First-principles data

## ZnCdTi2C2Se2 (space group Pmm2), 2 + 2 superlattice
DFT-PBE results
E_form: -0.14 eV/atom

## Cr₂S₂Se, ultrathin sheet, two layers, parallel, S over a deeper S
DFT (LDA) results
net magnetization: 0.80 Bohr magnetons per atom

## HfNbNiSi₄Zr (space group Pm), 1 + 1 superlattice
DFT-PBE results
theoretical bandgap energy: 0.00 eV

## CrNbP₂W₂ (space group P4mm)
DFT-PBE results
mean atomic volume: 14.6 Å³/atom

## MoWGe2Si2 (space group Amm2), 1 + 1 superlattice
PBE+SOC results
density of electronic states g(E) within roughly 0.4 eV on either side of the Fermi level: 0.187 states/eV per atom

## Al₂Ga₂S₃Se₃ (space group P1), 1 + 1 superlattice
DFT-PBE results
effective mass of electrons: 0.24 m0

## Cr2RhCo (space group Fm-3m)
PET-OMat-S (machine-learned potential) results
E_form: 0.16 eV/atom

## CdHgSe₄Zn₂ (space group P3m1), 2 + 2 superlattice
DFT-PBE results
ρ: 5.871 g/cm^3
average nearest-neighbour interatomic distance: 2.543 Å
lattice parameter a: 4.218 Å
c-axis lattice parameter: 27.89 Å
mean Hg–neighbor distance (4 nearest neighbors): 2.672 Å
mean Cd–neighbor distance (4 nearest neighbors): 2.652 Å

## BrPZn₂, ultrathin sheet, two layers, parallel, Br over Zn
RPBE results
remark: doubtful
valence band maximum below the vacuum level: 3.92 eV

## Al₂AsP (space group R3m), 1 + 1 superlattice
DFT-PBEsol results
mean high-frequency relative permittivity: 8.897
directionally averaged long-wavelength refractive index: 2.983

## Ag2In5Sn (space group P4mm)
DFT (r2SCAN) results
density of electronic states g(E) within roughly 0.4 eV on either side of the Fermi level: 0.373 states/eV per atom

## Br₃Cl₃La₂ (space group P3̄), 2 + 2 superlattice
DFT-PBEsol results
E_form: -2.35 eV/atom

## SSeSn, ultrathin sheet, two layers, parallel, Se over Se
PBE+D3(BJ) results
lattice parameter a: 3.744 Å
average nearest-neighbour interatomic distance: 2.639 Å
z_max − z_min of the atomic positions: 8.992 Å
center-to-center interlayer distance: 5.917 Å

## Ni6FePt (space group Fm-3m), 1 + 1 superlattice
SCAN results
remark: doubtful: it includes the strain energy of another functional's geometry
E_form: -0.13 eV/atom

## AlLa₂O₆Sc (space group P4/mmm), 1 + 1 superlattice
SevenNet-0 (machine-learned potential) results
mean atomic volume: 12.3 Å³/atom

## PdPtSe₂Te₂ (space group Pm)
DFT (LDA) results
theoretical bandgap energy: 0.00 eV